Calculated properties

orthorhombic BeHCl (Cmc2_1) was studied in r2SCAN+rVV10, where its calculated band gap equals 6.05 eV. Within HSE06, TlAuBr2 (I4/mcm) is found to have a calculated band gap of 1.92 eV.